First-principles data

Cu<sub>2</sub>GeO<sub>3</sub>(010) surface in Cc, 15.9 Å film
functional: HISS
remark: doubtful: the cells may differ in a second way, such as a distortion that only some of them made, so their differences needn't come from the stated change
theoretical E<sub>g</sub>: 2.18 eV

B2 MnNi in Pm-3m, indium replacing manganese, 1 in 16
functional: optB88-vdW
density of states within about 0.4 eV of the Fermi energy: 0.777 states/eV per atom
spin polarization ratio near the Fermi energy: -43.42 %
total magnetic moment per cell: 64.65 Bohr magnetons
largest on-site spin moment: 3.497 Bohr magnetons